SevenNet-0 (machine-learned potential) run on Al3As2P in I-4m2 finished: formation energy from the elements = -0.54 eV atom⁻¹
DFT (r2SCAN) run on hafnium ditelluride in P-3m1, sheet, 5-layer finished: near-Fermi-level density of states (DOS, window half-width ≈ 0.2 eV) = 0.222 states/eV per atom
DFT (r2SCAN) run on Cd3Te4Zn in P-43m, Zn-site Au (Au_Zn), 1 of 4 replaced finished: unit-cell parameter a = 6.449 Å, average distance from the dopant site to its 4 nearest neighbors = 2.733 Å, ΔV/V (per-atom volumes) = 0.225 %
DFT (PBE) run on scandium aluminate in R3c finished: compression modulus = 178 GPa [observed: ScAlO3 (GdFeO3-type perovskite, Pnma): bulk modulus 218 GPa (isothermal, from high-pressure compression)]
DFT (PBEsol) run on bcc indium, (111)-oriented surface, 5.5-Å-thick slab (remark: doubtful) finished: near-Fermi-level density of states (DOS, window half-width ≈ 0.2 eV) = 0.553 states/eV per atom
DFT (LDA) run on AlSi3Ti4 in Pm finished: near-Fermi-level density of states (DOS, window half-width ≈ 0.4 eV) = 0.514 states/eV per atom
PET-OMat-S (machine-learned potential) run on B2CoFe2Ni in Fmm2 (remark: without LO-TO splitting) finished: highest-frequency Γ mode without LO–TO splitting = 528 1/cm
DFT (PBE) run on In3P2Sb in Imm2 finished: V/N = 29.5 Å^3/atom